Simulation summary

At the r2SCAN+rVV10 level, the band of the bend of SiH bonded to three Si (6 modes per cell) at the reacting site after the step Si-H* + MoO2Cl2 → Si-MoO2Cl* + HCl on H–Si(111) (one Si–H bond per surface Si) (1.2 nm² per periodic cell) (remark: not checked against measurements; this method's intensities are noisy on Si and Ge, and weak ones by twofold or more; the product may have lower forms) shows an infrared intensity (per cell, field normal to the surface) of 0.2 km/mol.
According to r2SCAN+rVV10, the band of the bend of OH bonded to Hf and Si (one mode per cell) at the reacting site before the step O-HfCl3* + NH3 → O-HfCl2(NH2)* + HCl (earlier: HfCl4 binds at O-H and loses Cl as HCl) on hydroxylated (101) face of α-cristobalite SiO2 with 4.9 OH nm⁻² present as single silanols (1.6 nm² per periodic cell) (remark: not checked against measurements) has an infrared intensity (per cell, field normal to the surface) of 110 km/mol.